Computed values

formula & case & method & remark & ¹⁷O QCC (C_Q) [MHz] \\
\hline
a-InGaZnO$_{4}$ (cooling rate 3 K/ps) & O atom (bonded to 2 Ga and 1 Zn; to 1 In, 2 Ga and 1 Zn without the defect; 2.56 Å from the defect) at an O vacancy (charge +2; the missing O was bonded to 1 Ga and 2 Zn; nearest metals Ga at 2.0 Å, Zn at 2.1 Å, Zn at 2.7 Å, Ga at 3.1 Å and Ga at 3.1 Å) & LAK on r2SCAN geometries & such values missed their lab check; a learned potential made the glass; the structure isn't a minimum in HSE06; includes a lasting rearrangement of the glass & 5.83 \\